formula  space group  system  method  result
HfCuNi  I4mm  on the lattice of HfPdNi  r2SCAN  mean nearest-neighbour distance 2.695 Å; mean Cu-site bond distance (CN = 10) 2.758 Å
TiSi  Cmcm  -  rMS-RPBEl  density of electronic states g(E) within roughly 0.2 eV on either side of the Fermi level 0.360 states/eV per atom; average band velocity magnitude at EF 3.360 10⁵ m/s